First-principles data

- YAu (space group Cmcm, orthorhombic), on the lattice of YPd: SevenNet-l3i5 (machine-learned potential) lowest optical phonon at the zone centre (negative if imaginary) 60.89 cm⁻¹
- CoPt₃Al₄ (space group R3, rhombohedral), at 6 GPa: r2SCAN lowest optical phonon at the zone centre (negative if imaginary) 104.0 cm⁻¹